{"formula": "H interstitial near the amorphous Hf0.5Zr0.5O2/amorphous SiO2 interface", "case": "4.5 Å deep in the amorphous Hf0.5Zr0.5O2 measured from interface #1, number of bonds: 1 to O for charge +2 e, 1 to Hf and 1 to Zr for charge -2 e", "xc": "DFT-r2SCAN", "remark": "one site in one model; shallow levels aren't counted; its depth differs with its charge", "equilibrium charge state for E_F = E_VBM of a-Hf0.5Zr0.5O2 [e]": 1, "thermodynamically stable charge state for E_F at the a-Hf0.5Zr0.5O2 CBM [e]": -1}